Compound  Symmetry  Case  Method  Remark  Result
GeSb2Se2Te2  R-3m  -  DFT (PBEsol)  doubtful: the average over energy may be far from the value at the Fermi level itself, and can even change the other way  electronic DOS in a window of about ±0.4 eV centered on the Fermi energy 0.320 states/eV per atom
Ti$_{7}$NbC$_{4}$  No. 160  Cl at the C position (ClC) (next to 1 Nb and 5 Ti), 12.5% Cl doping  PW91  -  electronic DOS in a window of about ±0.4 eV centered on the Fermi energy 0.747 states/eV per atom
NbSnS$_{4}$  -  sheet  RPBE  doubtful  electronic DOS in a window of about ±0.4 eV centered on the Fermi energy 0.349 states/eV per atom
TiCuAl$_{4}$  No. 119  neutral Cu vacancy (VCu), periodic cell with 24 atoms  DFT (LDA)  -  electronic DOS in a window of about ±0.4 eV centered on the Fermi energy 0.412 states/eV per atom
Ta2NbCN2  P1  neutral Nb vacancy, 36-atom cell  DFT (PBE)  -  electronic DOS in a window of about ±0.4 eV centered on the Fermi energy 0.325 states/eV per atom
Pt$_{2}$Pd$_{2}$GeSn  No. 47  In at the Pd position (InPd), 25% In doping  DFT (PBE)  -  electronic DOS in a window of about ±0.4 eV centered on the Fermi energy 0.398 states/eV per atom
Pb$_{3}$SiC$_{2}$  -  neutral Si vacancy (VSi) in a sheet, periodic cell with 24 atoms  DFT (PBE)  -  electronic DOS in a window of about ±0.4 eV centered on the Fermi energy 0.361 states/eV per atom
CuIn2Te4  I-4  Zn substituting for In (site 1 of 2), 1 in 10  DFT (PBE)  doubtful  electronic DOS in a window of about ±0.4 eV centered on the Fermi energy 0.480 states/eV per atom
CoCu  No. 166  Al at the Co position (AlCo), 25% Al doping  DFT (PBEsol)  -  electronic DOS in a window of about ±0.4 eV centered on the Fermi energy 0.836 states/eV per atom; spin polarization near the Fermi level -62.10 %; total spin magnetic moment of the cell 3.712 μ_B; maximum local spin moment 1.250 μ_B
Co3PdSi4  R3  -  optB88-vdW  doubtful  electronic DOS in a window of about ±0.4 eV centered on the Fermi energy 0.351 states/eV per atom
Sn2SeSTe2  -  free-standing 2D crystal  r2SCAN+D3(BJ)  -  electronic DOS in a window of about ±0.4 eV centered on the Fermi energy 0.195 states/eV per atom
Pt5Rh3  I4/mmm  neutral Rh vacancy (next to 10 Pt and 2 Rh), under -0.5% of biaxial strain in the (001) plane, 32-atom cell  DFT (r2SCAN)  -  electronic DOS in a window of about ±0.4 eV centered on the Fermi energy 1.505 states/eV per atom
Al$_{4}$PBi$_{2}$Sb  No. 156  -  SCAN  -  electronic DOS in a window of about ±0.4 eV centered on the Fermi energy 0.047 states/eV per atom
PdCu$_{7}$  No. 47  -  WC  -  electronic DOS in a window of about ±0.4 eV centered on the Fermi energy 0.295 states/eV per atom
TiNb$_{3}$Al$_{2}$C$_{2}$  No. 156  neutral Nb vacancy (VNb) (site 2 of 3), periodic cell with 32 atoms  optB88-vdW  -  electronic DOS in a window of about ±0.4 eV centered on the Fermi energy 0.357 states/eV per atom
In2Ga2P3Bi  Cm  Sn substituting for In (next to 4 P), 12.5% Sn  revPBE  -  electronic DOS in a window of about ±0.4 eV centered on the Fermi energy 0.154 states/eV per atom